How well do first-principles methods describe stannite Cu2ZnSiTe4?

Band gap. Calculations give 0.78 eV with DD-r2SCANH with spin-orbit coupling, 0.18 eV with LDA, 0.20 eV with PBEsol, 0.96 eV with GW (G₀W₀@r2SCAN), 0.86 eV with HSE06, with r2SCAN's spin-orbit correction, 1.31 eV with HISS, 1.80 eV with r2SCAN0, 0.50 eV with r2SCAN, 0.25 eV with vdW-DF3-opt2, 0.15 eV with PBE, 0.59 eV with PBEsol with ACBN0's U's, 0.67 eV with mBJ, 1.04 eV with HSE06 and 5.80 eV with M06-HF. Measurements give 1.47 eV (stannite, 300 K, direct).